Computed values

the reaction SiH3OC(CH3)(CHC(CH3)(O))* → acac* + SiH3* on Mo(110), acac: acetylacetonate | harmonic transition-state theory on rev-vdW-DF2 (remark: this method missed its lab check on barriers; a lower, chelated state may have been missed; it probably has a faster way to split) | log₁₀ of the forward rate constant k$_{f}$ (s⁻¹) at 200 °C: 10.9 | log₁₀ of the forward rate constant k$_{f}$ (s⁻¹) at 300 °C: 11.2 | log₁₀ of the forward rate constant k$_{f}$ (s⁻¹) at 400 °C: 11.5